Computed values

Within r2SCAN, a neutral missing Ti atom (v$_\text{Ti}$) (site 1 of 3) in N8 Ti7 W1 (space group P$\bar{3}$m1) (32-atom supercell, referenced to the pure elements) is found to have a defect formation energy of 2.82 eV.
A neutral Te vacancy (site 3 of 3) in Mo2SeTe3 (space group P3m1) (24-atom cell, from the pure elements) was studied in vdW-DF-C09 (remark: doubtful: it includes the strain energy of another functional's geometry), where its defect formation energy equals 3.02 eV.
Within PBEsol, a neutral missing Mn atom (v$_\text{Mn}$) in manganese dioxide (MnO$_2$) (space group P4$_2$nm) (O-rich limit, 36-atom supercell) (remark: doubtful) is found to have a defect formation energy of 2.10 eV.
A neutral H interstitial in MgSc7 (space group P-6m2) (24-atom cell, Sc-rich) was studied in SevenNet-l3i5 (machine-learned potential), where its defect formation energy equals -1.27 eV.
A neutral missing N atom (v$_\text{N}$) (next to 3 Al, 1 Ga and 2 Sc) in Al4 Ga1 N8 Sc3 (space group R$\bar{3}$m) (32-atom supercell, referenced to the pure elements) was studied in PET-MAD-S 1.6+D3(BJ) (machine-learned potential), where its defect formation energy equals 3.89 eV.
A neutral missing Ga atom (v$_\text{Ga}$) (site 2 of 3) in Al1 As1 Ga3 P3 (space group R3m) (32-atom supercell, referenced to the pure elements) was studied in PBEsol, where its defect formation energy equals 3.24 eV.
Within PBE+D3, a neutral missing In atom (v$_\text{In}$) in Al2 Ga1 In1 N4 (space group Pm) (32-atom supercell, referenced to the pure elements) (remark: doubtful: it includes the strain energy of another functional's geometry) is found to have a defect formation energy of 5.36 eV.
Within WC, a neutral missing N atom (v$_\text{N}$) (site 1 of 6) in Al2 In1 N3 (space group Cm) (36-atom supercell, referenced to the pure elements) (remark: doubtful: it includes the strain energy of another functional's geometry) is found to have a defect formation energy of 3.05 eV.
A neutral missing Nb atom (v$_\text{Nb}$) (site 5 of 5) in C2 N4 Nb5 Ta1 (space group P1) (24-atom supercell, referenced to the pure elements) was studied in PBEsol, where its defect formation energy equals 3.69 eV.
A neutral missing Co atom (v$_\text{Co}$) (next to 6 Co, 2 Ge and 5 Si) in Co4 Ge1 Si3 (space group R3) (32-atom supercell, referenced to the pure elements) was studied in MACE-MPA-0+D3(BJ) (machine-learned potential), where its defect formation energy equals 1.53 eV.
A neutral missing Co atom (v$_\text{Co}$) in shandite-type Co$_3$Sn$_2$S$_2$ (28-atom supercell, referenced to the pure elements) was studied in SevenNet-l3i5 (machine-learned potential), where its defect formation energy equals 0.25 eV.
Within r2SCAN, a neutral H interstitial defect (H$_\text{i}$) in Lu1 O7 Sc1 Si2 (space group C2) (33-atom supercell, referenced to the pure elements) is found to have a defect formation energy of 3.08 eV.
Within PBEsol, a neutral Cl vacancy (1-fold site) in Cs2Ge2Cl3Br3 (space group Cm) (30-atom cell, from the pure elements) is found to have a defect formation energy of 2.93 eV.
Neutral Si on the Ta site (Si$_\text{Ta}$) (site 1 of 3) in C2 Si1 Ta1 (space group P3m1) (36-atom supercell, referenced to the pure elements) was studied in PBEsol, where its defect formation energy equals 0.55 eV.
Within PBEsol, a neutral Se vacancy in SrSe (space group I4/mmm) (under +3% of biaxial strain in the (001) plane, 32-atom cell, Sr-rich) is found to have a defect formation energy of 0.45 eV.
A neutral Na vacancy in NaSbO3 (space group Fd-3m) (40-atom cell, from the pure elements) was studied in PET-OMat-S (machine-learned potential), where its defect formation energy equals 3.71 eV.
Within PBE, a neutral Si interstitial (Si$_\text{i}$) in Hf1 Pt1 Si1 (space group F$\bar{4}$3m) (24-atom supercell, referenced to the pure elements) is found to have a defect formation energy of 3.31 eV.
A neutral missing Al atom (v$_\text{Al}$) in Al1 In1 N2 (space group I$\bar{4}$2d) (32-atom supercell, referenced to the pure elements) was studied in LDA (remark: doubtful: it includes the strain energy of another functional's geometry), where its defect formation energy equals 9.73 eV.
A neutral missing Hf atom (v$_\text{Hf}$) in hafnium silicon telluride (HfSiTe) (space group P4/nmm) (24-atom supercell, referenced to the pure elements) was studied in PET-OMAD-S (machine-learned potential) (remark: doubtful: it includes the strain energy of another functional's geometry), where its defect formation energy equals 4.29 eV.
A neutral missing Ti atom (v$_\text{Ti}$) (12-fold site) in C1 Si1 Ti2 (space group Pmm2) (+0.8% biaxial strain in the (001) plane of the ordered structure, 32-atom supercell, referenced to the pure elements) was studied in LDA (remark: doubtful: it includes the strain energy of another functional's geometry), where its defect formation energy equals 2.75 eV.
Within r2SCAN, a neutral missing Hg atom (v$_\text{Hg}$) in mercury selenide (HgSe) (space group I$\bar{4}$m2) (32-atom supercell at -0.75% equibiaxial strain parallel to (001), Se-rich growth conditions) (remark: doubtful: it includes the strain energy of another functional's geometry) is found to have a defect formation energy of 1.28 eV.
Within r2SCAN, a neutral H interstitial in rock-salt TlBr (space group Fm-3m) (32-atom cell, Br-rich) (remark: doubtful: it includes the strain energy of another functional's geometry) is found to have a defect formation energy of 2.14 eV.
Within PBE+D3(BJ), a neutral F interstitial in InGaSe2 (space group P-6m2) (32-atom cell, from the pure elements) is found to have a defect formation energy of -2.37 eV.
Neutral Zn on the Ca site (Zn$_\text{Ca}$) (site 1 of 3) in Ca1 O2 Zn1 (space group P3m1) (36-atom supercell, referenced to the pure elements) was studied in PET-OMat-S (machine-learned potential), where its defect formation energy equals 2.58 eV.